crystal; symmetry; system; method; remark; result
cubic CdZn₃Se₄; P-43m; interstitial Co (Coᵢ); r2SCAN; -; "excess volume of the cell with one added Co atom over the pristine cell 16.6 Å³; change in total magnetic moment of the cell on adding one Co atom 1.52 μ_B"
Tl9HoTe6; I4/m; (130) surface; r2SCAN+rVV10; perhaps lowered by a distortion; specific surface energy 0.36 J m⁻²
rhombohedral CaBiO₃; R3; -; DD-RSH-CAM with spin-orbit coupling; -; calculated Eg 3.83 eV
monoclinic SrSiN₂; P2₁/c; -; r2SCAN; -; compression modulus 110 GPa
rhombohedral TaBSe; R-3m; -; r2SCAN+rVV10, quasi-harmonic to first order; -; "direction-averaged linear expansion coefficient αL(300 K) computed with the r2SCAN functional 6.5 10⁻⁶/K; average linear thermal expansion coefficient from 300 to 1000 K calculated with r2SCAN 7.5 10⁻⁶/K; r2SCAN-calculated mean Grüneisen constant at 300 K 0.50; r2SCAN thermal pressure coefficient at 300 K 1.10 MPa/K; linear thermal expansion coefficient along the a axis at 300 K (r2SCAN) 6.0 10⁻⁶/K; linear thermal expansion coefficient along the b axis at 300 K (r2SCAN) 6.0 10⁻⁶/K"
CuZnGaSe3; I-42d; -; r2SCAN+rVV10; -; net magnetic moment μ 0.00 μB/atom
orthorhombic La₁₂Ni₆O₂₅; C222; neutral vacancy on the O sublattice (V(O)), O-rich limit; r2SCAN; -; formation energy E_f 0.54 eV
tetragonal AgHg₂GaSe₄; I-42m; -; r2SCAN; -; calculated Eg 0.00 eV
V6MnGa; Pm-3; (221) surface; r2SCAN; -; specific surface energy 2.74 J m⁻²
Sn2O3; R-3; -; HSE06; -; calculated Eg 3.21 eV
orthorhombic MgZr₂In₃(010) surface; Cmmm; -; r2SCAN; -; specific surface energy 1.19 J m⁻²
orthorhombic Y₂Ir₂Ga(001) surface; Immm; -; r2SCAN; -; work function Φ 2.59 eV